Simulation summary

4H-SiC (P6₃mc), N_C-P_C complex, lowest-energy configuration for each charge state
functional: DD-r²SCAN
remark: the pair may not be bound; not checked against measurements
lowest principal elastic dipole moment at charge +2 and E_F = E_v (positive sign: defect expands the lattice): 6.9 eV
median eigenvalue of P_ij for q = +2 and E_F = E_v (positive = lattice expansion): 16.3 eV
largest principal elastic dipole component, q = +2, Fermi level referenced to and set at the VBM (positive sign for lattice dilation): 16.3 eV

monoclinic HfO2 (P21/c), Nb on Hf's site next to interstitial F, in its lowest form at each charge
functional: r²SCAN
remark: not checked against measurements
lowest principal value of the force dipole tensor at defect charge q = 0 (positive when it dilates the crystal): -5.5 eV
intermediate eigenvalue of the elastic dipole tensor in charge state 0 (positive for lattice expansion): 0.3 eV
P_1 in the 0 charge state (elastic dipole principal values ordered P_1 ≥ P_2 ≥ P_3, positive for dilatation of the crystal): 4.3 eV